Computed values

Q: What does r²SCAN give for Fe$_3$Mn$_{13}$ [Amm2]?
A: The bulk modulus is 89 GPa.

Q: What does r²SCAN give for SrCu2GeS4 [P3221]?
A: The bulk modulus is 65 GPa.